First-principles data

We ran HSE06+D3(BJ) on HfZrVTe6 (space group Cm) (spins ferromagnetic) and found that its computed E_g is 0.00 eV.
We ran HSE06 hybrid DFT on CuFe3 (space group P6_3/mmc) and found that its computed E_g is 0.00 eV.
When AlBi2IS4 (space group C2/m) is calculated with HSE06 hybrid DFT, the computed E_g is 2.16 eV.
When Mo2SeTe7W2 (space group P3m1) is calculated with HSEsol, the computed E_g is 0.83 eV.